Calculated properties

Formula  System  Functional  Average length of the stretching bonds [Å]
Q³ α-cristobalite SiO2(101) surface (4.9 SiOH nm⁻²)  band of the O-H stretch of weakly hydrogen-bonded OH bonded to Si (the lower in wavenumber of 2 such; one mode per cell) at the reacting site before the step O-SiMe3* + HfCl4 → O-HfCl3* + SiMe3Cl (earlier: SiMe3(NMe2) binds at O-H and loses NMe2 as HNMe2), simulation cell of 1.6 nm²  GGA-PBEsol  0.984